Computed values

With r2SCAN+D3(BJ), we obtain for V2LiNaSe3S (C2/m) an effective mass of electrons of 0.90 m_0.